DFT results

According to r2SCAN, GaAuSe₂ [No. 33] has a hole mass (harmonic mean over directions) of 0.714 m_e.

At the HSE06 level, a (100)-oriented Fe₄YSi₂ surface [No. 136] (film thickness 3.5 Å) shows a net magnetic moment of 1.6 μB/atom.

At the LDA level, a (010)-oriented AgSbSe surface [No. 62] (film thickness 4.3 Å) shows an electron affinity of 4.7 eV.

At the BEEF-vdW level, a (110)-oriented ZnCaBa surface [No. 129] (film thickness 8.1 Å) shows a work function of 2.8 eV.

At the mBEEF level, a neutral Al vacancy defect in Al₂AsBi [No. 122] (32-atom simulation cell, with respect to the elemental phases) (remark: doubtful: it includes the strain energy of another functional's geometry) shows a formation energy of 2.9 eV.

According to r2SCAN+SOC, Pd₄ScLa₂Si₃ [No. 115] has a density of states within about 0.4 eV of the Fermi level of 0.603 states/eV per atom.

According to HSE06, the (110) surface of CdPo [F-43m] (11.8 Å film) (remark: doubtful: it includes the strain energy of another functional's geometry) has a surface energy of 0.2 J/m2.

Experimentally, AlFe3 (Fm-3m) has an ordered moment of 2.14 μB (D03, for Fe, the other Fe site, not Fe1). According to MVS, AlFe₃ [No. 225] has a density of states within about 0.4 eV of the Fermi level of 0.730 states/eV per atom, a spin polarisation near the Fermi level of -55.02 % and a largest spin moment on one atom of 2.732 μB.